Simulation summary

Within transition-state theory on rev-vdW-DF2//r2SCAN+rVV10, the reaction O-H* + MoO2(acac)2 → O-MoO2(acac)* + Hacac (MoO2(acac)2 = bis(acetylacetonato)dioxomolybdenum) on hydroxylated ZrO2(-111) in the monoclinic phase, with 4.5 bridging OH/nm² (lateral cell area 1.33 nm², under 10 Pa of gas) (remark: not checked against measurements; with estimated vibrations) is found to have a Arrhenius activation energy of desorption of the gaseous product (250 °C) of 0.68 eV and a log10 of the rate constant of desorption of the gaseous product in s⁻¹ (250 °C) of 10.5.
Within transition-state theory on rev-vdW-DF2//r2SCAN+rVV10, the reaction O-H* + Hf(OiPr)4 → O-Hf(OiPr)3* + iPrOH (Hf(OiPr)4 = tetraisopropoxohafnium) at a full inhibitor layer of bis(dimethylamino)dimethylsilane (bound by SiMe2(NMe2)2 + H* → SiC4H12N* + C2H7N; 1.7 per nm²) on amorphous HfO2 with 6.7 OH per nm² (1.19 nm² cell, gas at 10 Pa) (remark: not checked against measurements; a surface atom is drawn up, over an unknown barrier; one patch of a glass that a learned potential made; with estimated vibrations) is found to have a Arrhenius activation energy of desorption of the gaseous product (250 °C) of 0.50 eV and a log10 of the rate constant of desorption of the gaseous product in s⁻¹ (250 °C) of 12.6.